DFT results

Nb5VCoRh [Pmm2] | r²SCAN | incompressibility 208 GPa